DFT results

Calculations on indium(III) antimonide-IV [Cmcm] with PBEsol yield a N(E) within ~0.4 eV of E_F of 0.381 states/eV per atom. With HSE06, we obtain for substitutional Mg on the In site (MgIn) (next to 4 In and 8 Zr) in Zr5In3 [Cmmm] (8.33% Mg) a N(E) within ~0.4 eV of E_F of 0.676 states/eV per atom. Calculations on a neutral Pt interstitial in Sr2Ir3PtGa4 [P-4m2] (30-atom cell) with HSE06 yield a N(E) within ~0.4 eV of E_F of 0.288 states/eV per atom. With PBEsol, we obtain for a neutral Sc vacancy in ScPd5S [P4/mmm] (28-atom cell) a N(E) within ~0.4 eV of E_F of 0.414 states/eV per atom. With HSE06, we obtain for a neutral N interstitial in PtAu15 [P-6m2] (32-atom cell) a N(E) within ~0.4 eV of E_F of 0.292 states/eV per atom. Calculations on substitutional B on the C site (BC) in Ti6C2O [P42/mnm] (12.5% B) with LDA yield a N(E) within ~0.4 eV of E_F of 0.615 states/eV per atom. Calculations on FeCuIr4Al8 [Pmmm] with LDA yield a N(E) within ~0.4 eV of E_F of 0.411 states/eV per atom. With vdW-DF-C09, we obtain for substitutional Pd on the Cu site (PdCu) (site 1 of 3) in AgCu3Al6 [P3m1] (1 in 12) a N(E) within ~0.4 eV of E_F of 0.272 states/eV per atom. Calculations on a neutral Ge vacancy (10-fold site) in PdNi2Ge4 [R-3m] (28-atom cell) with N12 yield a N(E) within ~0.4 eV of E_F of 0.371 states/eV per atom. Calculations on HfPdCu [P4/mmm] with HSE06 yield a N(E) within ~0.4 eV of E_F of 0.347 states/eV per atom. Calculations on substitutional Zn on the Ga site (ZnGa) in LaPt4CuGa2 [R-3m] (12.5% Zn) with r2SCAN yield a N(E) within ~0.4 eV of E_F of 0.399 states/eV per atom. Calculations on Ag substituting for Fe (site 1 of 6) in Fe6CoNi3 [P4mm] (8.33% Ag) with r2SCAN (remark: doubtful: the cells may differ in a second way, such as a distortion that only some of them made, so their differences needn't come from the stated change) yield a N(E) within ~0.4 eV of E_F of 0.751 states/eV per atom and a spin polarization ratio near the Fermi energy of -65.08 %.